We ran r2SCAN meta-GGA on ferroelectric orthorhombic HfO₂ (shear strain of +1.2% between the [100] and [010] directions) (remark: without LO-TO splitting) and found that its top optical phonon is 742 cm⁻¹. In experiments on unstrained HfO2 (monoclinic, P21/c), the highest zone-centre phonon is 774 cm⁻¹ (highest Raman-active mode, Raman spectroscopy).

When Li₂BaHfO₄ (I-42m) is calculated with HSE06 hybrid DFT (remark: without LO-TO splitting), the top optical phonon is 700 cm⁻¹.